Computed values

We ran r²SCAN on CaY2SnN in No. 123 and found that its unscreened plasma energy of free electrons is 3.28 eV, its lowest plasmon is 8.25 eV, its sunlight absorbed by an opaque piece is 60 %, its daylight through a 10 nm film is 43 %, its width of hyperbolic range is 0.00 eV and its mean interband ε2 from 800 to 2500 nm is 11.
We ran r²SCAN on V2CrNi in P4/mmm and found that its unscreened plasma energy of free electrons is 3.89 eV, its least unscreened plasma energy over polarisations is 3.42 eV, its lowest plasmon is 15.93 eV, its sunlight absorbed by an opaque piece is 41 %, its daylight through a 10 nm film is 17 % and its width of hyperbolic range is 0.00 eV.